First-principles data

crystal	symmetry	system	functional	remark	result
ordered Hf0.5Zr0.5O2	Pc, no. 7	Mg-N pair (Mg_{Hf}–N_{O}), polar orthorhombic phase, Hf and Zr in alternate (001) planes, charge +2, at a 3-fold site of O, C1 symmetry, atom: the defect's N, with 2 O, 1 Mg and 1 Hf as neighbours	DFT-r2SCAN	-	Einstein wavenumber ν̃_E in the stiffest direction with the remaining atoms held fixed 921 cm-1; Einstein wavenumber along the intermediate principal axis (all other atoms fixed) 738 cm-1; lowest vibrational wavenumber from the single-atom partial Hessian (all other atoms frozen) 367 cm-1
amorphous In-Ga-Zn oxide (In:Ga:Zn = 1:3:2)	-	Ga atom (bonded to 4 O; 3.96 Å from the defect) at interstitial H (charge +1; as a hydroxyl; nearest metals Zn at 2.3 Å, Ga at 2.3 Å, Zn at 2.8 Å, Ga at 2.9 Å and Ga at 3.0 Å)	HSE06 on r2SCAN geometries	such values missed their lab check; a learned potential made the glass; includes a lasting rearrangement of the glass	⁷¹Ga quadrupolar coupling constant C_Q 12.4 MHz
B1 MgO	-	Ga-Ga pair (Ga_{Mg}–Ga_{Mg}), charge -1, spin 1/2, about C2h symmetry, nucleus: O with 5 Mg at 2.01 to 2.11 Å, 2.44 Å from the atom with the most spin, mean of 2 alike	r2SCAN on HSE06 geometries	this charge is never the stable one; in a test radical the isotropic part was over 25% off the all-electron value	¹⁷O Fermi contact term -58.9 MHz; A_dip(¹⁷O) (A∥ = A_iso + 2A_dip) -7.19 MHz
Si40O40N18C10H14 model of amorphous SiOCN with 11 at.% hydrogen	-	reaction Si-O + CH3OH → Si-OCH3 + H-O of one molecule with one Si-O bond, averaged over 3 representative bonds	r2SCAN+rVV10	barely checked against measurements; the glass is a bond-switching model; probably about 0.2 eV too low, to judge by coupled cluster on molecules; at some sites the attacked bond doesn't fully break; at some sites a higher saddle may lie on the way	TS energy (relative to the isolated molecule and bare glass) 2.18 eV; activation energy E_a from the lowest-energy pre-reaction state at the bond 2.79 eV
clean p(2×2)-reconstructed Si0.5Ge0.5(100) surface with asymmetric dimers	-	C atom (in C8H13Pt; bonded to H, 2 C and Pt) of reacted Pt(MeCp)Me3 (split into C8H13Pt (on Ge and Si) and CH3 (on Si)), 0.82 nm⁻² coverage	HSE06 ΔSCF on r2SCAN+rVV10 geometries	its lab check passed, but had no case like this; one random arrangement of the alloy; other products may be lower; less sure, as electrons probably drifted into a level that the hole pulls down	C 1s core ionization energy (relative to the vacuum level of the surface with no adsorbate, calibrated using one experimental peak) 289.36 eV
(101) surface of α-cristobalite SiO2 with 4.9 chlorine atoms per square nanometer	-	etch step (*O)3SiCl + HF(g) + H2O(g) → (*O)2SiClF + *OH + H2O(g) (HF breaking the Si-O back bond, with H2O as the proton's relay), periodic slab with a lateral area of 1.63 nm²	r2SCAN+rVV10	-	top of the slab's occupied states relative to vacuum at the end of the step, with any evolved gas removed -8.39 eV; vacuum-referenced energy of the slab's lowest unoccupied state after reaction and desorption of any volatile product -1.71 eV; change in perpendicular dipole moment per cell from the starting surface to the end of the step (positive towards the vacuum, any evolved gas removed) 0.06 e Å
reaction Mo(CO)6(g) + N2H4(g) → MoN(s) + 6 CO(g) + 1/2 H2(g) + NH3(g)	-	-	optB88-vdW//rev-vdW-DF2	this method missed its lab check, putting depositions too far uphill	reaction energy without zero-point or thermal corrections 2.81 eV; Gibbs reaction energy at 200 °C, all gases at 1 bar each -1.34 eV; Gibbs reaction energy at 300 °C, all gases at 1 bar each -2.10 eV; Gibbs reaction energy at 400 °C, all gases at 1 bar each -2.85 eV
the reaction AlH(CH3)2I* → AlH(CH3)I* + CH3* on Al/Cu-terminated η2-CuAl(001) (axes b < c < a)	-	-	harmonic transition-state theory on optB88-vdW//rev-vdW-DF2	the same calculation in rev-vdW-DF2 missed its lab check on barriers; the saddle is mainly another motion than the bond's breaking	log10 of the forward rate constant in s⁻¹ at 200 °C 3.1; log10 of the forward rate constant in s⁻¹ at 300 °C 4.6; log10 of the forward rate constant in s⁻¹ at 400 °C 5.6; log10 of the reverse rate coefficient in s⁻¹ per surface site at 300 °C, for unit coverages of the reacting species 1.2
amorphous InGaO_x (In/Ga = 1/2)	-	Ga atom (neighbours O at 1.83, 1.84, 1.85 and 1.89 Å; nearest metal Ga at 3.03 Å; 5.36 Å from the defect) at an O vacancy holding one H (charge 0; as H on metal; the missing O was bonded to 1 In and 3 Ga; nearest metals Ga at 1.4 Å, Ga at 2.2 Å, In at 2.3 Å, Ga at 2.7 Å and Ga at 3.3 Å)	LAK on r2SCAN geometries	a learned potential made the glass; it may ionize in a larger cell; this form is never the stable one in HSE06	s-channel spin population in the atom's projector augmented-wave sphere 0.005 electrons; atomic p spin population (PAW sphere) 0.004 electrons; net spin of d character in the atom's projector augmented-wave sphere 0.001 electrons
In-Ga-Zn oxide (amorphous, 10:1:1 metal atomic ratio)	-	O atom (of a hydroxyl; neighbours In at 2.14 Å (which has 5 O), In at 2.17 Å (6 O); H at 0.966 Å; 0.97 Å from the defect) at interstitial H (charge +1; as a hydroxyl; nearest metals In at 2.8 Å, Zn at 2.8 Å, In at 2.9 Å, Ga at 3.4 Å and In at 3.7 Å)	DFT-r2SCAN	not checked against measurements; a learned potential made the glass; includes a lasting rearrangement of the glass; without the cell's charged background, about 0.2 eV higher per unit of positive charge; with the core hole its sign may differ	initial-state ΔBE(O 1s) vs. the O mean in the defect-free film 0.47 eV; initial-state O 1s core-level binding energy shift relative to the same atom in the defect-free structure 0.38 eV
GaAs(110) (clean surface)	-	C atom (bonded to 3 H and N; one of 4 alike) of intact adsorbed SiMe2(NMe2)2, 0.74 nm⁻² coverage	r2SCAN+rVV10	-	shortest C–H bond 1.09 angstrom; maximum C–H bond length 1.10 angstrom; interatomic distance between bonded C and N atoms 1.45 angstrom; vertical offset Δz from the highest non-H atom of the pre-adsorption surface 3.6 angstrom
wurtzite AlN	-	Ga-N pair (Ga_{Al}–N_{i}), charge +2, spin 1/2, about C1 symmetry, nucleus: Al with 4 N at 1.83 to 1.95 Å, 2.79 Å from the atom with the most spin	r2SCAN on HSE06 geometries	the isotropic part lacks core polarization	²⁷Al isotropic hyperfine coupling constant 51.7 MHz; ²⁷Al dipolar hyperfine coupling b (A_∥ = a_iso + 2b) 8.57 MHz
Al3Sc	Pm-3m, no. 221	K-on-Sc substitution (K_{Sc}), chemical-potential range limited by precipitation of the pure elements or by vacancies forming spontaneously, without other compounds as competing phases	DFT-r2SCAN	not checked against measurements	defect formation energy of dissolved K, Al-rich chemical potentials, bulk K reference 2.24 eV; defect formation energy of dissolved K, Sc-rich chemical potentials, bulk K reference 4.21 eV
singly H-occupied O vacancy in amorphous In2O3 (150-atom supercells)	-	site-averaged	DFT-r2SCAN	a learned potential made the glass; not checked against measurements	energy change per H on filling the vacancy from H2 gas (negative if energy is released), charge state 0 when empty and +1 when filled, E_F = E_C -1.05 eV; energy change per H on filling the vacancy from H2 gas (negative if energy is released), charge state +2 when empty and +1 when filled, E_F = E_C 0.60 eV
interstitial oxygen in amorphous indium gallium oxide (In:Ga = 1:5)	-	at a site where it rests at charge 0 as a peroxide ion, with O bonded to Ga at 1.87 Å, Ga at 2.12 Å, and O bonded to Ga at 1.89 Å, Fermi level at the conduction band minimum, against ½O2	DFT-r2SCAN	a learned potential made the glass; not checked against measurements, and a related check on crystals missed; one site in one model	E_f (q = 0) 1.05 eV
Hf–O bond-breaking reaction between HF2⁻ and Hf(OSiH3)2(OH)-OSiH3 (hafnium silicate in the cluster approximation) under aqueous conditions	-	3 added explicit waters, c(etchant) = 1 mol/L, via initial addition of the new group to the metal	ωB97M-V/SMD//B3LYP-D4	this method missed its lab check; includes the metal's uptake of water; the metal may hold too few waters; forms with a further bridge, which can be much lower, were left out	electronic energy ΔE of the prereaction complex referenced to the free reactants -136.7 kJ/mol; electronic energy change from the separated reactants to the first transition state (forming the Hf-F bond) -94.6 kJ/mol; electronic energy of the first intermediate (bond intact, new non-water ligand on the metal) relative to the separated reactants -174.4 kJ/mol; ΔE‡_elec (separated reactants → TS2, Hf–F bond formation) -143.1 kJ/mol; IM2 electronic energy vs. isolated reactants (non-water ligand added to metal, target bond unbroken) -205.3 kJ/mol; relative electronic energy of TS3 (H transfer, separated reactants set to zero) -164.7 kJ/mol
SiC	P6_3mc, no. 186	tungsten replacing silicon at the carbon-core 90° Shockley partial basal dislocation, 4H polytype, Burgers vector 1/3⟨1-100⟩, line along ⟨11-20⟩, glide plane (0001), core structure: glide set, with the double-period reconstruction, one defect per 12.3 Å of line	HSE06 on r2SCAN geometries	the same calculation in r2SCAN missed its lab check in Si	binding energy to the dislocation (positive = attractive) at a Fermi level 0.49 eV above the VBM 0.80 eV; binding energy to the dislocation (positive = attractive) at a Fermi level 2.91 eV above the VBM 2.83 eV
V_Si close to the interface between nitrided SiO2 and the polar faces of 4H-SiC	-	6.4 Å into the 4H-SiC from interface 2, the C face, (000-1), of 4H-SiC against nitrided SiO2, at a site bonded to 4 C, Fermi level at the VBM of 4H-SiC, against Si	DFT-HSE06	one site in one model; the defect moves or rebonds away from this site; not checked against measurements	E_f (q = +2) 4.09 eV; E_f (q = +1) 5.43 eV; E_f (q = 0) 7.47 eV
reaction Al(EtCp)(CH3)2* → Al(EtCp)(CH3)* + CH3* on Al-terminated Ni2Al3(10-11)	-	-	harmonic transition-state theory on rev-vdW-DF2	this method missed its lab check on barriers; the saddle has no imaginary mode on a rigid slab; the saddle is mainly another motion than the bond's breaking; further bonds break past the saddle	reactive sticking coefficient at 300 °C (log10) 0.0
surface-hydroxylated α-Al2O3(0001) with bridge-bonded OH at an areal density of 15.3 nm⁻²	-	band of the O-H stretch of hydrogen-bonded OH bonded to two Al (the 3rd highest in wavenumber of 4 such; one mode per cell) at the reacting site after the step O-H* + (O)2HfCl2* → (O)3HfCl* + HCl (earlier: HfCl4 binds at O-H and loses Cl as HCl, then the grafted group loses Cl as HCl to another O-H), lateral cell size 1.4 nm²	rev-vdW-DF2	such values missed their lab check in r2SCAN+rVV10; the product may have lower forms	harmonic wavenumber 3574 cm-1
amorphous In-Ga oxide (In:Ga = 1:1)	-	In atom (neighbours O at 2.08, 2.13, 2.18, 2.26 and 2.30 Å; H at 1.84 Å; nearest metal Ga at 3.09 Å; 1.84 Å from the defect) at an O vacancy holding one H (charge -1; as H on metal; the missing O was bonded to 1 In and 2 Ga; nearest metals Ga at 1.6 Å, Ga at 1.6 Å, In at 2.3 Å, In at 3.4 Å and Ga at 3.6 Å)	DFT-r2SCAN	such values missed their lab check, which had only other elements; a learned potential made the glass; metals trap two of the electrons, and in HSE06 such forms are almost never as stable as charge +1	C_Q (e²qQ/h) of ¹¹⁵In -111 MHz; quadrupolar asymmetry 0.39
amorphous In-Zn oxide (In:Zn = 1:3)	-	In atom (bonded to 5 O; 3.15 Å from the defect) at an O vacancy holding two H (charge +2; as one H on metal and a hydroxyl; the missing O was bonded to 4 Zn; nearest metals Zn at 1.9 Å, Zn at 1.9 Å, Zn at 2.1 Å, Zn at 3.2 Å and Zn at 3.4 Å)	DFT-r2SCAN	such values missed their lab check, which had only other elements; a learned potential made the glass	C_Q (e²qQ/h) of ¹¹⁵In -227 MHz; quadrupolar asymmetry 0.46
interstitial P in the subsurface of Si/Ti-terminated Ti5Si3(0001)	-	most stable subsurface site at depths of 2.15 to 4.3 Å, 2.1 P per nm²	r2SCAN+rVV10 on rescaled rev-vdW-DF2 geometries	the same calculation in rev-vdW-DF2 missed its lab check on pure metals; the slab may have a lower magnetic state	E_abs(P) vs. PH3(g) − 3/2 H2(g) (exothermic if < 0) -2.50 eV; ΔE relative to on-surface P -0.46 eV
InGaZnO4 (amorphous, quench rate = 3 K/ps)	-	O atom (bonded to 3 In and 1 Zn; 3.48 Å from the defect) at an O vacancy with one H 2.3 Å away (charge -1; as H on metal; the missing O was bonded to 2 In and 1 Ga; the metals nearest to the vacant site are Ga at 1.4 Å, In at 1.8 Å, In at 2.2 Å, Ga at 3.3 Å and Zn at 3.5 Å)	DFT-r2SCAN	not checked against measurements; a learned potential made the glass; metals trap two of the electrons, and in HSE06 such forms are almost never as stable as charge +1; without the cell's charged background, about 0.2 eV higher per unit of positive charge; with the core hole its sign may differ	initial-state ΔBE(O 1s) vs. the O mean in the defect-free film 0.03 eV; initial-state O 1s core-level binding energy shift relative to the same atom in the defect-free structure -0.12 eV